Simulation summary

compound & system & method & remark & Ga 2p binding energy relative to the average for gallium in the defect-free film [eV] \\
\hline
amorphous InGaZnO$_4$ with a low mass density of 5.53 g cm⁻³ & Ga atom (neighbours O at 1.87, 1.87 and 1.88 Å; H at 1.57 Å; nearest metal Zn at 2.94 Å; 1.57 Å from the defect) at an O vacancy holding one H (charge -1; as H on metal; the missing O was bonded to 2 In and 1 Ga; nearest metals In at 1.9 Å, Ga at 1.9 Å, In at 2.1 Å, Zn at 3.9 Å and Zn at 3.9 Å) & r2SCAN ΔSCF & not checked against measurements; a learned potential made the glass; metals trap two of the electrons, and in HSE06 such forms are almost never as stable as charge +1; without the cell's charged background, about 0.2 eV higher per unit of positive charge & -0.20 \\